DFT results

Formula	Space group	Case	Method	Remark	Defect formation enthalpy ΔHf [eV]
tetragonal BaMn2Ge2 (barium manganese germanide)	I4/mmm	neutral vacant Mn site, under manganese-rich conditions	r²SCAN	-	1.60
monoclinic Al7BN8	Cm	neutral vacant B site, under boron-rich conditions	r²SCAN	-	6.52
MnP-type NiSi	Pnma	neutral vacant Si site, under silicon-rich conditions	r²SCAN	-	1.69
tetragonal CuPS3	P42/mnm	neutral vacant Cu site, under copper-rich conditions	r²SCAN	-	0.94
hexagonal Y-Ni-Al compound Y10NiAl3	P63/mmc	neutral vacant Ni site, under nickel-rich conditions	r²SCAN	-	1.50
orthorhombic Rh8Zn5B4 (rhodium zinc boride)	Cmmm	neutral vacant B site, under boron-rich conditions	r²SCAN	-	0.88
orthorhombic LaCoGe2 (lanthanum cobalt germanide)	Cmcm	neutral vacant La site, under lanthanum-rich conditions	r²SCAN	-	4.86
A15 Nb3Ga	-	neutral vacant Ga site, under gallium-rich conditions	r²SCAN	ends as Nb on Ga's site beside a vacancy of Nb	2.49
Cr23C6	Fm-3m	neutral Cr vacancy, site 4a at 0 0 0, Cr-rich	r²SCAN	-	0.12
tetragonal La-Pd-Ga compound LaPd2Ga2	P4/nmm	neutral vacant Ga site, 2c site (0.25, 0.25, 0.88), under Ga-rich conditions	r²SCAN	-	1.66
pyrochlore Y2V2O7	-	neutral vacant vanadium site, under vanadium-rich conditions	r²SCAN+U	-	6.51
Pd5Te	C2/m	neutral Pd vacancy, site 4i at 0.33 0 0.85, Pd-rich	r²SCAN	-	0.71
triclinic ordered Sb2Se2.625S0.375	P-1	neutral vacant S site, under S-rich conditions, 2i site with fractional coordinates 0.12, 0.81, 0.3	r²SCAN+rVV10	-	1.60
trigonal CaInIrO6 (calcium indium iridium oxide)	P-31c	neutral vacant O site, under oxygen-rich conditions	r²SCAN	-	0.89
monoclinic BiNi2BP2O10	P21/m	neutral vacant B site, under boron-rich conditions	r²SCAN+U	-	10.58
cubic Sr2NF	Fd-3m	neutral vacant F site, under fluorine-rich conditions	r²SCAN	-	6.48